Calculated properties

Within optB88-vdW//rev-vdW-DF2, the reaction ZnI2* → ZnI* + I* on Mo(110) (remark: the same calculation in rev-vdW-DF2 missed its lab check; a bond is so stretched that an adsorbate may be little more than its pieces; the barrier may be far too high, as the path may not begin at the reactant's lowest pose; the path may not begin at the reactant's pose; no saddle, as the path falls straight to the products) is found to have a maximum energy along the proposed reaction path, relative to the adsorbed reactant of 0.70 eV.